[LDA] NiAs-type CuSn, +1% uniaxial strain parallel to [0001] (remark: doubtful): uniaxial stress σ (positive in tension) = 1.185 GPa